Calculated properties

Compound; Symmetry; Case; Functional; Surface energy [J/m²]
HfSnO4; P2/c; (021) surface; r2SCAN meta-GGA; 1.55
GdScO3(21-30) surface; P63cm; -; r2SCAN meta-GGA; 1.20